Simulation summary

- monoclinic hafnium oxide, O vacancy defect paired with Mg at the Hf position, on O bonded to 3 Hf at 2.08 Å on average, magnetization 0 μB per cell at charge +2 and 1 μB per cell at charge +1: r2SCAN (remark: one charge is never the lowest (negative U); one vibration describes it poorly; the host also self-traps holes; such barriers missed their lab check, and real ones can be far lower) E_b,p (classical, CC diagram, q = +1 before capture) 0.74 eV
- α-alumina, Ta at the Al position, N↑ − N↓ equivalent to 1 μB at q = -3 and 0 μB at q = -4, higher-lying local minimum at q = -4: HISS (remark: one charge is never the lowest (negative U); such barriers missed their lab check, and real ones can be far lower) electron capture barrier E_b (classical, CCD, initial charge state q = -3) 0.10 eV, electron capture barrier from Marcus theory (initial charge state -3) 0.10 eV